Computed values

* BaAlSiH (space group P3m1), (11-20) surface, 6.5 Å film: DFT-PBEsol specific surface energy 1.0 J/m2
* InBP$_{2}$ (11$\bar{2}$0) surface (space group P3m1), 5.5 Å film: DFT-PBE specific surface energy 0.2 J/m2
* hcp cobalt (0001) surface, 7.9 Å film: DFT-PBEsol specific surface energy 2.5 J/m2; vs measured: Co (β (HCP), P63/mmc): mean surface energy 2.1 J/m²
* hawleyite (cadmium sulfide), (1 1 0)-oriented surface, 16.5 Å film: WC specific surface energy 0.5 J/m2
* W$_{2}$MoSi$_{6}$ (1 0 0) surface (space group C2/m), 17.6 Å film: DFT-PBEsol specific surface energy 2.7 J/m2
* B1 lead sulfide (1 1 0) surface, 12.5 Å film: MACE-MPA-0 (machine-learned potential) specific surface energy 0.2 J/m2
* ZrMoP2 (space group P-6m2), (11-20) surface, 8.2 Å film: PET-OMAD-S (machine-learned potential) specific surface energy 2.2 J/m2
* TaMoCN (11$\bar{2}$0) surface (space group P3m1), 7.3 Å film: DFT-PBEsol specific surface energy 3.0 J/m2